{"formula": "(110) CrB-type YGe surface", "sg": "Cmcm, #63", "case": "slab thickness = 15.8 Å", "xc": "DFT (PBEsol)", "work function Φ [eV]": 2.43}
{"formula": "CaMgAg5", "sg": "I-4m2", "xc": "r2SCAN meta-GGA", "unit-cell parameter a [Å]": 7.163, "c lattice constant [Å]": 5.398, "volumetric mass density [g/cm^3]": 7.238, "average nearest-neighbor distance [Å]": 2.810, "minimum distance between any two atoms [Å]": 2.699}
{"formula": "monoclinic Hf4Zr2C3O2", "sg": "C2, #5", "xc": "DFT (PBEsol)", "polycrystalline shear wave velocity [km/s]": 3.340, "θD from elastic constants [K]": 468.3}
{"formula": "(100) orthorhombic IrPdGe2 surface", "sg": "Pmn2_1, #31", "case": "slab thickness = 3.6 Å", "xc": "r2SCAN meta-GGA", "γ_surf [J m-2]": 1.13}
{"formula": "CuAl2-type iron digermanide", "case": "indium at the germanium position, 1-in-16 replacement", "xc": "HSE06 hybrid DFT", "remark": "doubtful", "total spin magnetic moment of the cell [μ_B]": 17.59}
{"formula": "Nb2CoAl3", "case": "slab cut parallel to the (10-10) plane, slab thickness of about 13 Å, indexed in the ordered cell, Al atoms nearest the surface replaced with Ti", "xc": "r2SCAN meta-GGA", "average DOS within approximately ±0.2 eV of the Fermi level [states/eV per atom]": 0.502}
{"formula": "tetragonal Ti4Rh5Cu", "sg": "P4/mmm, #123", "xc": "optB88-vdW", "average DOS within approximately ±0.4 eV of the Fermi level [states/eV per atom]": 0.903}
{"formula": "(010) monoclinic Zr3C2O surface", "sg": "C2/m, #12", "case": "slab thickness = 14.7 Å", "xc": "HSE06 hybrid DFT", "work function Φ [eV]": 2.49}
{"formula": "CdHg2Zn2Te5", "sg": "I-4m2", "xc": "PET-OMAD-S (machine-learned potential)", "elastic stiffness constant C44 [GPa]": 22.72, "Poisson's ratio (Hill)": 0.337, "aggregate compressional wave velocity VP [km/s]": 3.083, "polycrystalline shear wave velocity [km/s]": 1.530, "θD from elastic constants [K]": 161.4}
{"formula": "(010) monoclinic BaCF surface", "sg": "C2/m, #12", "case": "slab thickness = 6.5 Å", "xc": "r²SCAN+rVV10", "γ_surf [J m-2]": 0.67}
{"formula": "(111) AuCu3-type YTl3 surface", "case": "slab thickness = 10.8 Å", "xc": "DFT (PBEsol)", "γ_surf [J m-2]": 0.65}
{"formula": "V3Se2", "sg": "I4/mmm", "xc": "PBEsol+DMFT", "maximum long-time d-shell magnetic moment in the paramagnetic phase [μ_B]": 0.191, "largest instantaneous d-shell moment m_inst [μ_B]": 1.895, "QP mass enhancement": 1.289}